Computed values

Within r2SCAN+rVV10, a rhombohedral CdCl2(0001)/corundum-type Mg4Nb2O9(0001) junction is found to have a work of separation of 0.334 J/m², a shortest distance across of 2.69 Å and an interface dipole of 0.108 eV.

Within r2SCAN+rVV10, a cubic KCl(100)/cubic RbF(100) junction is found to have a work of separation of 0.193 J/m², a shortest distance across of 2.92 Å and an interface dipole of 0.506 eV.